Simulation summary

crystal; symmetry; system; theory; electron affinity [eV]
MgCdS2 (magnesium cadmium sulfide); P-4m2; (001) slab, outermost layer half a layer of Cd, subsurface S and Mg, from the bulk band edges; DFT-r2SCAN; 3.57
CaMnP2O7 (010) surface; P-1; outermost layer 3 O, subsurface Ca, from the bulk band edges; DFT-HSE06; 1.68
Ca4Sb2S (001) surface; I-42d; outermost layer half a layer of S, subsurface 2 Ca, from the bulk band edges; DFT-HSE06; 2.04
β-FeP4 (010) surface; -; outermost layer FeP2, subsurface 2 P, from the bulk band edges; DFT-r2SCAN; 4.23
Ba2HfO4; I4/mmm; (100) surface, ending in Ba2HfO4 over Ba2HfO4, from the bulk band edges; DFT-HSE06; 0.03
GaSbO4 (131) surface; Cmmm; outermost layer O, subsurface O and GaSb, from the bulk band edges; DFT-r2SCAN; 5.36
beta-TeO2 (106) surface; -; outermost layer O (out of TeO), subsurface TeO (out of TeO2), O, O (out of TeO2), Te (out of TeO) and TeO, from the bulk band edges; r2SCAN+rVV10; 3.59
MgBeTe2; I-42d; (101) surface, ending in half a plane of Te over Be, from the bulk band edges; DFT-HSE06; 3.80
Cu3GaAl2Se6; C2; (111) surface, ending in 3 Se over 3 Al, 3 Se and Ga2Al, from the bulk band edges; DFT-r2SCAN; 4.20
AgCuGa2Se4 (silver copper gallium selenide); I-4; (101) slab, outermost layer Cu, subsurface Se, from the bulk band edges; DFT-r2SCAN; 4.64
CaLa2B10O19; C2; (100) surface, ending in B over O, from the bulk band edges; DFT-HSE06; 0.35
CuCd2GaTe4 (copper cadmium gallium telluride); I-42m; (001) slab, outermost layer half a layer of Cd, subsurface 2 Te, from the bulk band edges; r2SCAN+rVV10; 3.95